DFT results

tetragonal Ga₂TeSe₂ (I4₁md, tetragonal), Te antisite on the Se site (Te_Se), in the growth regime where the defect forms most readily / r2SCAN+rVV10 with HSE06 band edges / formation energy with Fermi level at valence band top (charge +2): 0.89 eV / formation energy with Fermi level at valence band top (charge +1): 0.34 eV / formation energy with Fermi level at valence band top (charge 0): 0.14 eV / formation energy with Fermi level at valence band top (charge -1): 2.75 eV / formation energy with Fermi level at valence band top (charge -2): 4.74 eV
2H-YCuO2 (P63/mmc), interstitial O / r2SCAN with HSE06 band edges (remark: further charges may be stable) / zero phonon line (electron capture at charge 0): 2.18 eV / relaxation energy (electron capture at charge 0): 0.55 eV / mean phonon energy (electron capture at charge 0): 44 meV / lower bound on the Huang Rhys factor (electron capture at charge 0): 12.5 / classical barrier to nonradiative capture (electron capture at charge 0): 1.21 eV / emission peak if radiative (electron capture at charge 0): 1.63 eV
monoclinic Al(OH)₂I·2H₂O(110) slab (C2/c, monoclinic), H-terminated, with I beneath, from the bulk band edges / HSE06 / ionization energy: 7.7 eV
orthorhombic TiIrSi(001) slab (Pnma, orthorhombic), Ti-terminated, with Si beneath / r2SCAN / outer atoms move out from slab middle (Ti): -0.16 Å
tetragonal Pb₃SnTe₄(001) slab (P4/mmm, tetragonal), PbTe-terminated, with PbTe and PbTe beneath, from the bulk band edges / HSE06 / ionization energy: 4.2 eV
Co2VAl (Fm-3m), (111) surface, ending in half a plane of Co over Al / r2SCAN / work function: 3.9 eV
Al0.867Co0.133P (F-43m), random alloy / r2SCAN (remark: Its Co was calculated without spin, though such an ion may have a moment. In our three tests the state with spin was the lower, so these values may be a wrong state's) / volume: 20 Å³ per atom
Nb2AlC MAX phase (P63/mmc), dilute Cu solute / r2SCAN (remark: it replaces Al) / heat of solution at saturation: 1.44 eV / change of volume: 2.0 Å³ per solute atom
tetragonal Ba₂ZnN₂ (I4/mmm, tetragonal), K on the Ba site (K_Ba), in the growth regime where the defect forms most readily / r2SCAN with HSE06 band edges (remark: further charges may be stable) / formation energy with Fermi level at valence band top (charge -1): 2.22 eV
InₓCa₁₋ₓTe (x = 0.233) (Fm3̄m, cubic), random mixed crystal / r2SCAN+rVV10 / formation energy: -1.5 eV per atom
SrCaSe2 (P4/nmm), N on Se's site, site 2c at 0.25 0.25 0.87 / r2SCAN+rVV10 with HSE06 band edges (remark: further charges may be stable) / emission width at 300 K (electron capture at charge 0): 0.46 eV
trigonal SrAl₂Si₂(101̄1) slab (P3̄m1, trigonal), Al-terminated, with Si beneath / r2SCAN / work function: 3.5 eV